Within PBEsol+D3(BJ), an atomically thin sheet of SiS$_{2}$ (double layer, interlayer rotation 180°, S–S eclipsed across the interface) is found to have a calculated bandgap energy of 1.17 eV. AgAu$_{6}$In [P$\bar{6}$m2] was studied in r²SCAN+D3(BJ), where its calculated bandgap energy equals 0.00 eV.